Computed values

| compound | system | functional | remark | total electron-impact ionization cross section at 200 eV [Å²] | total electron-impact ionization cross section at 500 eV [Å²] | total electron-impact ionization cross section at 1000 eV [Å²] |
|---|---|---|---|---|---|---|
| gaseous FNO2 | name: nitryl fluoride | binary-encounter-Bethe (BEB) theory on G0W0 levels//ωB97X-D3(BJ) | not checked against measurements | 4.98 | 3.27 | 2.08 |